| compound | space group | case | functional | remark | result |
|---|---|---|---|---|---|
| PbZnAs₂ | I4̄2d | 2 GPa | r2SCAN meta-GGA | - | lowest optical phonon at the zone centre (negative if imaginary) 47.08 cm⁻¹ |
| Al₂PtMo | P4/mmm | - | HSE06 hybrid DFT | doubtful: differences from other cells or methods may come from unequal k-meshes, smearings or other settings | lowest optical phonon at the zone centre (negative if imaginary) 100.5 cm⁻¹ |
| AgPdCaSi₂ | I4̄m2 | - | PET-OMAD-S (machine-learned potential) | - | lowest optical phonon at the zone centre (negative if imaginary) 106.2 cm⁻¹ |
| Zn₂BeMgO₄ | P3m1 | - | r2SCAN meta-GGA | - | lowest optical phonon at the zone centre (negative if imaginary) 71.85 cm⁻¹; mean electronic relative permittivity 3.482; long-wavelength refractive index (mean over directions) 1.866; birefringence (extraordinary less ordinary index) 0.008 |